Calculated properties

[DFT (r2SCAN)] Gd3SbO7 [Cmcm, #63]: bulk elastic modulus = 165 GPa
[DFT (r2SCAN)] GaSiAs [Imm2, #44]: volume = 22 Å^3/atom
[DFT (r2SCAN)] RbF·H2O [Pmma, #51]: shear modulus G = 9 GPa, tensile modulus = 24 GPa
[DFT (r2SCAN)] Mo4NiC2 [I4/mmm, #139], (112) slab, spin-paired calculation: surface energy per unit area = 2.0 J m-2
[DFT (r2SCAN)] LaNi2Rh3 [P6/mmm, #191], (21-30) slab, spin-paired calculation: surface energy per unit area = 2.0 J m-2
[DFT (r2SCAN)] Hf5Ge3 [P63/mcm, #193], (10-10) slab: work function = 4.4 eV
[hybrid DFT (HSE06)] Mg2Be4GaAl3N8 [P-3m1, #164]: minimum vertical separation between the two lowest conduction bands near the CBM (HSE06, up to 5 eV) = 0.37 eV
[DFT (r2SCAN)] pyrochlore Bi2Ti2O7: high-frequency dielectric constant ε∞ (r2SCAN) = 7.43